First-principles data

Compound; Space group; Theory; Result
monoclinic Pb₂ZnF₆; #14; HSE06; "calculated least direct gap 5.98 eV; density 7.34 g/cm³; energy above competing phases 13 meV/atom"
trigonal Ba₂Rh₄GaSb; #164; r2SCAN+rVV10; volume 23.9 Å³ per atom
monoclinic MgMn₂Cr₂O₈; #12; r2SCAN; net magnetic moment 0.00 μB per atom
rhombohedral Rb₂Mg(CO₃)₂; #166; r2SCAN+rVV10; bulk modulus 63 GPa
hexagonal K₂NaAs; #194; r2SCAN+rVV10; net magnetic moment 0.00 μB per atom
YHf2CuGa2; Cmcm; r2SCAN; bulk modulus 99 GPa
tetragonal MnFe₂Sb₃O₁₂; #109; r2SCAN+U; net magnetic moment 0.22 μB per atom
triclinic CsNaCu₆S₄; #2; r2SCAN; net magnetic moment 0.00 μB per atom
2H-LiTaS₂; -; r2SCAN; formation energy -1.45 eV per atom
cubic Na₆CdCl₈; #225; r2SCAN; "shear modulus 14.2 GPa; Young's modulus 35 GPa"
rhombohedral MgZr₂N₂Se₂; #166; r2SCAN; calculated band gap 1.31 eV
orthorhombic SrCa₂UN₄; #42; r2SCAN; calculated band gap 1.53 eV
orthorhombic Na₂GeO₂Te; #36; r2SCAN; "density 3.91 g/cm³; cohesive energy 3.72 eV/atom"
Na3Ba2V2Se8; P-4; r2SCAN; "largest atomic moment 0.93 μB; magnetisation 0.00 T; lead of parallel spins over the best other order -1 meV per magnetic atom"
NaLi2Sb; Fm-3m; PBE; net magnetic moment 0.00 μB per atom
rhombohedral GaAsO₃; #148; r2SCAN; electronic permittivity by r2SCAN 3.69
tetragonal BiU₂O₂; #139; r2SCAN; volume 20.2 Å³ per atom
Sc2TiO5; Cmcm; r2SCAN; formation energy -3.66 eV per atom
orthorhombic Ti₂NbRh₃As₃; #44; r2SCAN; "density 7.81 g/cm³; cohesive energy 5.35 eV/atom; states at Fermi level 0.838 per eV per atom"
Li3AlMo2O6; C2/m; r2SCAN+U; volume 9.5 Å³ per atom
cubic Fe₂ZrSb; #225; r2SCAN; "largest atomic moment 1.84 μB; magnetisation 0.00 T; size of the spin polarisation at Fermi level 0.0 %; lead of parallel spins over the best other order -91 meV per magnetic atom"
monoclinic TeSe₂; #5; r2SCAN+D3; net magnetic moment 0.00 μB per atom
tetragonal PmZnSbO; #129; PBEsol; volume 19.9 Å³ per atom
monoclinic C₃H₆PN; #11; r2SCAN+D4; formation energy -0.04 eV per atom